orthorhombic Mo3Rh5 [Amm2] | r2SCAN meta-GGA | shear modulus: 149 GPa | Young's modulus: 381 GPa | Poisson ratio: 0.28 | density: 11.7 g/cm³ | hydrostatic bulk modulus: 290 GPa | universal anisotropy index: 0.07
monoclinic TlCd3Cl7 [C2/m] | HSE06 hybrid DFT | theoretical band gap: 3.82 eV
Si(NH3)2F4·2NH3 [Cmce] | r2SCAN+rVV10 | nearest neighbours (N–H): 1.02 Å | nearest neighbours (Si–F): 1.69 Å
tetragonal Sr3TiVO7 [I4mm] | r2SCAN+U | bulk over shear modulus: 1.75 | longitudinal sound speed: 7.16 km/s | transverse sound speed: 4.08 km/s | mean sound speed: 4.54 km/s | Debye temperature: 578 K | minimum lattice thermal conductivity: 1.6 W/(m K)
monoclinic La6IrPt5 [C2/m] | r2SCAN meta-GGA | electrons per atom (filled shells, La 5d): 2.0 | band centre from the Fermi level (filled shells, La 5d): -2.85 eV | electrons per atom (filled shells, La 4f): 0.2 | band centre from the Fermi level (filled shells, La 4f): -2.41 eV | electrons per atom (filled shells, Ir 5d): 8.1 | band centre from the Fermi level (filled shells, Ir 5d): -2.26 eV
rhombohedral YSc2MgZn4 [R-3m] | r2SCAN meta-GGA | plasma frequency: 3.71 eV | rms Fermi velocity: 3.98 ×10⁵ m/s | resistivity times mean free path: 15.3 ×10⁻¹⁶ Ω m² | lowest plasma frequency: 3.51 eV | highest plasma frequency: 4.08 eV | resistivity times mean free path along best axis: 12.5 ×10⁻¹⁶ Ω m²
ScPt5Zn4 [P4/mmm] | r2SCAN meta-GGA | resistivity times mean free path along worst axis: 20.0 ×10⁻¹⁶ Ω m²
rhombohedral AgAu4Zn2Al [R-3m] | r2SCAN meta-GGA | mean Bader charge (Ag): 0.17 e | mean Bader charge (Au): -0.85 e | mean Bader charge (Zn): 0.62 e | mean Bader charge (Al): 1.98 e
tetragonal La2MnIr4Si3 [P-4m2] | r2SCAN meta-GGA | electrons per atom (filled shells, Ir 5d): 8.1 | band centre from the Fermi level (filled shells, Ir 5d): -3.24 eV | electrons per atom (filled shells, Si 3p): 2.8 | band centre from the Fermi level (filled shells, Si 3p): -4.08 eV
rhombohedral Sc8PSe4S3 [R-3m] | r2SCAN meta-GGA | unscreened plasma energy of free electrons: 3.59 eV | least unscreened plasma energy over polarisations: 2.77 eV | lowest plasmon: 18.85 eV | plasmonic quality −ε1/ε2 at 633 nm: 0.69 | sunlight absorbed by an opaque piece: 47 % | daylight through a 10 nm film: 67 %
tetragonal La2Pt4CuSb3 [P-4m2] | r2SCAN meta-GGA | mean Bader basin volume (La): 22.4 Å³ | mean Bader basin volume (Pt): 23.9 Å³ | mean Bader basin volume (Cu): 14.4 Å³ | mean Bader basin volume (Sb): 20.9 Å³
rhombohedral Ca2NiSi [R3m] | r2SCAN+rVV10 | wavelength (dip in reflectance): 520 nm | reflectance (dip in reflectance): 44 %
BaAg5Sn7 [Imm2] | r2SCAN meta-GGA | electrons per atom (filled shells, Ba 5p): 6.0 | band centre from the Fermi level (filled shells, Ba 5p): -14.07 eV | electrons per atom (filled shells, Ag 4d): 9.8 | band centre from the Fermi level (filled shells, Ag 4d): -5.14 eV | electrons per atom (filled shells, Sn 5s): 1.7 | band centre from the Fermi level (filled shells, Sn 5s): -6.98 eV
hexagonal BaCuP [P6_3/mmc] | r2SCAN meta-GGA | electrons per atom (filled shells, Ba 5p): 6.0 | band centre from the Fermi level (filled shells, Ba 5p): -13.89 eV | electrons per atom (filled shells, Cu 3d): 9.8 | band centre from the Fermi level (filled shells, Cu 3d): -3.22 eV | electrons per atom (filled shells, P 3p): 4.7 | band centre from the Fermi level (filled shells, P 3p): -2.89 eV
TiP2Se6 [Fdd2] | r2SCAN+rVV10 | electron density of states mass: 5.1 m_e | effective density of conduction states at 300 K: 2.9e+20 per cm³ | distance to the next conduction band: 0.00 eV | hole mass: 1.7 m_e | hole density of states mass: 4.0 m_e | effective density of valence states at 300 K: 2e+20 per cm³
MnAuSn2 [P-3m1] | r2SCAN meta-GGA | energy of formation: -0.11 eV per atom